{"compound": "rhombohedral Ba2Y2Cu13", "space_group": "R-3m, No. 166", "method": "r2SCAN meta-GGA", "net magnetization [Bohr magnetons per atom]": 0.00}